Q: What does r2SCAN+rVV10 give for Y–Gd co-doped polar o-phase ZrO2 (Pca2_1) with Y on 3.12% and Gd on 3.12% of cation sites, compensated by vacancies on 1.56% of O sites (fully relaxed, single Zr30YGdO63 SQS)?
A: The orientationally averaged static dielectric constant, clamped cell is 25.3, the static dielectric constant along the long a axis at fixed strain is 21.3, the clamped static relative permittivity along b is 26.4 and the clamped static relative permittivity along the polar axis c is 28.3.

Q: What does PBEsol give for SrHfO3 (perovskite, 8 f.u. cell, 1 In in place of Hf, 1 F in place of O) (most favorable arrangement found, cell and ions relaxed, space group P1, pseudo-cubic axes with a ≤ b ≤ c, monodomain fixed-strain response at 0 K) (remark: the same calculation in r2SCAN+rVV10 missed its lab check)?
A: The isotropic average of the static dielectric tensor is 26.6, the static κ along the a axis is 25.0, the static relative permittivity along the b axis is 25.3 and the static permittivity parallel to the c axis is 29.4.

Q: What does r2SCAN give for P42/nmc tetragonal HfO2:N (3.12% of anion sites) with charge-compensating V_O (1.56% of O sites) (in its most stable orientation for a coherent match to the (001) plane of the polar polymorph under -2% biaxial strain, Hf32O61N2 supercell) (remark: the same calculation in r2SCAN+rVV10 missed its lab check; the tetragonal cell is distorted, and is tetragonal only on average)?
A: The orientationally averaged static dielectric constant, clamped cell is 34.7, the mechanically clamped static dielectric constant in the film's thickness direction, with the fourfold axis in that direction is 19.2, the lowest principal static dielectric constant at constant strain is 19.2, the intermediate principal clamped static permittivity ε^S is 38.2 and the highest principal static k value at fixed strain is 46.6.

Task: estimate the r2SCAN+rVV10 with PBEsol's Born charges and ε∞ result for anatase-type TiO2 with Ti-site co-doping by 2 La and 1 W per 16 formula units (most stable configuration found, cell and ions fully relaxed, P1 symmetry, ideal anatase axes (a ≤ b), single-domain response at fixed strain, T = 0 K) (remark: this method missed its lab check; the cell is polar, so this may be a frozen ferroelectric's response).
Answer: isotropic average of the static dielectric tensor 40.2, static κ along the a axis 42.8, static relative permittivity along the b axis 53.1 and static permittivity parallel to the c axis 24.8